Simulation summary

When the MgCaSrP2(1 3 0) surface (#36) is calculated with r2SCAN, the surface energy is 0.8 J m⁻². When the B8O(0 1 0) surface (#8) is calculated with r2SCAN, the surface energy is 2.8 J m⁻². When the SnPt2Sb3(0 1 0) surface (#4) is calculated with r2SCAN, the surface energy is 0.8 J m⁻². We ran r²SCAN+rVV10 on the (310) surface of Pb2TeO5 (C2/c) (remark: perhaps lowered by a distortion) and found that its surface energy is 0.7 J m⁻². When the Cd2AgLi6(10-11) surface (#166) is calculated with r2SCAN, the surface energy is 0.7 J m⁻². We ran r2SCAN on the Dy2SrO4(0 0 1) surface (#62) and found that its surface energy is 1.0 J m⁻². When the CrSc3Mg2S8(01-12) surface (#166) is calculated with r2SCAN, the surface energy is 0.6 J m⁻². We ran r²SCAN+rVV10 on the (0001) face of silicon monotelluride (SiTe) (#166) and found that its surface energy is 0.1 J m⁻². When the (010) surface of Hf2ZnB2 (Cmmm) is calculated with r2SCAN, the surface energy is 2.0 J m⁻². When the (011) surface of Na2PdS2 (Cmc21) is calculated with r²SCAN+rVV10 (remark: may be polar), the surface energy is 0.7 J m⁻². We ran r2SCAN on the chalcopyrite zinc tin arsenide(0 0 1) surface and found that its surface energy is 0.7 J m⁻². When the (0 0 1) face of titanium(IV) oxysulfate (TiO(SO4)) (#15) is calculated with r2SCAN, the surface energy is 0.7 J m⁻². When the ZnMg2S3(0 1 0) surface (#9) is calculated with r2SCAN, the surface energy is 0.6 J m⁻². We ran r2SCAN on the (105) surface of Mn5B3 (I4/mcm) and found that its surface energy is 2.5 J m⁻². When the (010) surface of CaMgO2 (Pmmn) is calculated with r2SCAN, the surface energy is 0.8 J m⁻². We ran r2SCAN on the BaNa2SiS4(1 1 0) surface (#121) and found that its surface energy is 0.4 J m⁻². When the Rh5Ca2B4(1 3 3) surface (#69) is calculated with r2SCAN, the surface energy is 1.9 J m⁻². When the MnCa2F6(0001) surface (#164) is calculated with r2SCAN, the surface energy is 0.5 J m⁻². When the LaNa3O3(3 1 0) surface (#221) is calculated with r2SCAN, the surface energy is 0.7 J m⁻². When the ZnSc2(0 0 1) surface (#63) is calculated with r2SCAN, the surface energy is 1.3 J m⁻². When the Rb2SiS3(1 1 -1) surface (#12) is calculated with r2SCAN, the surface energy is 0.2 J m⁻². We ran r²SCAN+rVV10 on the (10-11) surface of SrCd2As2 (P-3m1) and found that its surface energy is 0.6 J m⁻². We ran r2SCAN on the (21-31) surface of Hf2Co17 (R-3m) and found that its surface energy is 2.5 J m⁻². We ran r²SCAN+rVV10 on the AgTe3(3 1 0) surface (#229) (remark: perhaps lowered by a distortion) and found that its surface energy is 0.4 J m⁻². When the MnCd3S4(2 1 1) surface (#215) is calculated with r2SCAN, the surface energy is 0.7 J m⁻². We ran r2SCAN on the Fe3Cr(2 2 1) surface (#221) and found that its surface energy is 2.4 J m⁻². When the (2 2 1) face of nickel sulphate (NiSO4) (#63) is calculated with r²SCAN+U, the surface energy is 0.8 J m⁻². When the ordered AgTe0.5S1.5(1 1 -1) surface (#9) is calculated with r2SCAN, the surface energy is 0.3 J m⁻². We ran r2SCAN on the Al9Co3Y2(0 0 1) surface (#63) (no spin) and found that its surface energy is 1.8 J m⁻². When the Al2NiHf6(1 1 1) surface (#40) (no spin) is calculated with r2SCAN, the surface energy is 2.1 J m⁻². We ran r²SCAN+rVV10 on the (0 1 0) face of gypsum (CaSO4·2H2O) and found that its surface energy is 0.3 J m⁻². Experiment gives it a surface energy of 0.358 J/m² (gypsum, single crystal, (010) face, in air, cleavage). When the (110) surface of zinc-blende AlP (F-43m) is calculated with r2SCAN, the surface energy is 1.0 J m⁻².